crystal & space group & system & theory & remark & result \\
\hline
single Al atom adsorbed on free-standing puckered SnSe monolayer & - & - & r2SCAN+rVV10 & one charge is never the lowest in HSE06 (negative U); such values missed their lab check & E(0/+1) - E_VBM 1.04 eV; donor ionization energy (0/+1) 0.35 eV; absolute (+1/0) transition level (vacuum level = 0) -3.61 eV; acceptor ionization energy (-1/0) 1.16 eV; E_CBM - E(-1/0) 0.23 eV; absolute (0/-1) transition level (vacuum level = 0) -3.49 eV \\
ordered Mg0.75Cd0.25Te & P-43m & C substituting for Cd, ordered phase of the alloy & r2SCAN+rVV10 with HSE06 band edges & spin-orbit coupling matters here, and is left out; a charge may not be stable; the host's gap may be too narrow & acceptor ionization energy (-1/0) 2.24 eV; E_CBM - E(-1/0) 0.52 eV; E(-2/-1) - E_VBM 2.44 eV; E_CBM - E(-2/-1) 0.31 eV \\
fluorite CaF2 & - & Na-Na pair (Na_Ca–Na_Ca), ground-state configuration in each charge state & r²SCAN & the spin is unsure; not checked against measurements & acceptor ionization energy (-1/0) 0.35 eV; pressure dependence of the (0/-1) level above EV, d(ET − EV)/dP -1 meV/GPa; pressure derivative of the (0/-1) level depth below the conduction-band minimum 68 meV/GPa \\
orthorhombic YF3 & Pnma & Br substituting for F, occupying the 4c position, with site-to-neighbor distances to 3 Y and 8 F averaging 2.63 Å & r2SCAN with HSE06 band edges & an unsure finite-size correction; the carriers may be the host's own; a charge may not be stable; the host's gap may be too narrow & E(+2/+4) - E_VBM 1.41 eV; E_CBM - E(+2/+4) 8.84 eV \\
ordered Hf0.5Zr0.5O2 & Pc & S substituting for O, O site, 2 Hf + 2 Zr neighbours at a mean 2.19 Å, net moment 1 μB at charge +5 and 0 μB at charge +4, metastable form at charge +5 & r²SCAN & it has rearranged away from the named sites; one charge is never the lowest (negative U); an unsure charge correction; one charge would lose its carrier to a band; a lower structure may be missing; the host itself traps this carrier about as well; this method missed its lab check & E(+4/+5) - E_VBM -0.47 eV; E_CBM - E(+4/+5) 4.93 eV \\
4H-SiC & - & Mg-C pair (Mg_Si–C_i), at the k site of the Si sublattice, magnetization 0 μB (charge state +2) and 1 μB (charge state +1), metastable geometry in charge state +1 & r²SCAN & the same atoms are lower as another defect; this method missed its lab check & E(+1/+2) - E_VBM 0.61 eV; E_CBM - E(+1/+2) 2.00 eV \\
HfO2 (hafnium oxide) & Pca21 & Al-Y pair (Al_Hf–Y_Hf), ground-state configuration in each charge state & DD-r2SCAN & its two charges lie on unlike sites or axes; not checked against measurements & E(-2/0) - E_VBM 1.77 eV; pressure dependence of the (0/-2) level above EV, d(ET − EV)/dP -5 meV/GPa; pressure derivative of the (0/-2) level depth below the conduction-band minimum 16 meV/GPa \\
ZrSiO4 & I41/amd & Bi substituting for Si & DD-RSH-CAM & spin-orbit coupling matters here, and is left out; this method missed its lab check & E(0/+1) - E_VBM 3.69 eV; donor ionization energy (0/+1) 4.31 eV; acceptor ionization energy (-1/0) 3.99 eV; E_CBM - E(-1/0) 4.01 eV \\
ordered Mg0.5Zn0.5Se & P-4m2 & P substituting for Mg, ordered phase of the alloy & DD-RSH-CAM & - & E(0/+1) - E_VBM 2.21 eV; donor ionization energy (0/+1) 1.55 eV; acceptor ionization energy (-1/0) 2.82 eV; E_CBM - E(-1/0) 0.93 eV \\
diamond (C) & - & Pt substitutional, μ_tot(q = 0) = 0 μB, μ_tot(q = -1) = 1 μB, q = -1 in a metastable atomic configuration & r²SCAN & the spin is unsure; this method missed its lab check & acceptor ionization energy (-1/0) 3.45 eV; E_CBM - E(-1/0) 0.91 eV \\
MgO & Fm-3m & Au on Mg's site, net spin 1 μB at charge 0 and 0 μB at charge -1 & r²SCAN & this method missed its lab check & acceptor ionization energy (-1/0) 2.77 eV; E_CBM - E(-1/0) 2.92 eV \\
ZrO2 & P42/nmc & Si on Zr's site & HSE06 & a charge may not be stable; the carriers may be the host's own; the host's gap may be too narrow & E(-2/0) - E_VBM 5.52 eV; E_CBM - E(-2/0) 0.19 eV \\
bixbyite In2O3 & Ia-3 & Se on O's site, net spin 1 μB at charge +3 and 0 μB at charge +2, in a metastable form at charge +2 & DD-r2SCAN & it has rearranged away from the named sites; one charge is never the lowest (negative U) & E(+2/+3) - E_VBM 1.56 eV; E_CBM - E(+2/+3) 1.96 eV \\
rutile GeO2 & P42/mnm & Rh on Ge's site, in its lowest form at each charge & DD-r2SCAN & not checked against measurements & acceptor ionization energy (-1/0) 2.50 eV; pressure dependence of the (0/-1) level above EV, d(ET − EV)/dP 13 meV/GPa; pressure derivative of the (0/-1) level depth below the conduction-band minimum 39 meV/GPa \\
B4C & Cm & Ar in an interstitial position & HSE06 & the carriers may be the host's own; a lower state may be missing; the guest may have taken a host atom's site; the host's gap may be too narrow; this method missed its lab check & E(0/+2) - E_VBM 1.49 eV; E_CBM - E(0/+2) 2.32 eV; E(-2/0) - E_VBM 2.97 eV; E_CBM - E(-2/0) 0.84 eV \\
F on S's site in free-standing monolayer PdS2 (pentagonal) & - & - & dielectric-dependent range-separated hybrid r2SCAN & such values missed their lab check & E(0/+1) - E_VBM -0.14 eV; donor ionization energy (0/+1) 2.89 eV; absolute (+1/0) transition level (vacuum level = 0) -6.66 eV; acceptor ionization energy (-1/0) 2.07 eV; E_CBM - E(-1/0) 0.69 eV; absolute (0/-1) transition level (vacuum level = 0) -4.46 eV \\
cubic La2O3 & Ia-3 & interstitial Ru & r2SCAN with HSE06 band edges & a lower state may be missing; less sure for a partly filled d or f shell; r2SCAN misplaces the host's 4f levels; an unsure finite-size correction; the host's gap may be too narrow & E(+4/+5) - E_VBM 0.89 eV; E_CBM - E(+4/+5) 4.03 eV; E(+3/+4) - E_VBM 1.16 eV; E_CBM - E(+3/+4) 3.76 eV \\
rhombohedral Bi2Te3 & - & Si in an interstitial position & DD-RSH-CAM + a hydrogenic model with r2SCAN's band mass & a lower state may be missing; spin-orbit coupling matters here, and is left out; this method missed its lab check & E(+1/+2) - E_VBM 0.70 eV; E_CBM - E(+1/+2) 0.00 eV; E(0/+1) - E_VBM 0.70 eV; donor ionization energy (0/+1) 0.00 eV \\
a vacancy of Mo beside O on Se's site in free-standing monolayer 2H-MoSe2 & - & - & r2SCAN+rVV10 & such values missed their lab check & E(-2/-1) - E_VBM 1.76 eV; E_CBM - E(-2/-1) -0.19 eV; absolute (-1/-2) transition level (vacuum level = 0) -3.82 eV \\
Cl on N's site beside Cl on N's site in free-standing monolayer h-BN & - & - & rev-vdW-DF2 & such values missed their lab check & E(0/+1) - E_VBM -0.73 eV; absolute (+1/0) transition level (vacuum level = 0) -6.71 eV \\
ceria (CeO2) & Fm-3m & Ru on Ce's site & DD-RSH-CAM & less sure for a partly filled d or f shell; r2SCAN misplaces the host's 4f levels & E(+2/+3) - E_VBM 0.81 eV; E_CBM - E(+2/+3) 4.33 eV; E(+1/+2) - E_VBM 2.21 eV; E_CBM - E(+1/+2) 2.93 eV; E(-1/+1) - E_VBM 2.58 eV; E_CBM - E(-1/+1) 2.56 eV \\
HfSiO4 & I41/amd & interstitial Mn & DD-RSH-CAM & a lower state may be missing; less sure for a partly filled d or f shell; this method missed its lab check & E(0/+1) - E_VBM 6.97 eV; donor ionization energy (0/+1) 1.92 eV; acceptor ionization energy (-1/0) 8.11 eV; E_CBM - E(-1/0) 0.79 eV; E(-3/-1) - E_VBM 8.35 eV; E_CBM - E(-3/-1) 0.54 eV \\
excess Zn atom in non-crystalline Zn2SiO4 & - & most stable site in each amorphous cell, cell-averaged & r²SCAN & not checked against measurements; a learned potential made the glass; charge or spin leaves the guest in some cells; a charge between them is left out, as it didn't stay on the guest & E(0/+2) - E_VBM 2.19 eV \\
zinc-blende GaAs & F-43m & Te-vacancy pair (Te_As–V_Ga), ground-state configuration in each charge state & DD-r2SCAN & - & E(-2/-1) - E_VBM 0.52 eV; pressure dependence of the (-1/-2) level above EV, d(ET − EV)/dP -7 meV/GPa; pressure derivative of the (-1/-2) level depth below the conduction-band minimum 121 meV/GPa \\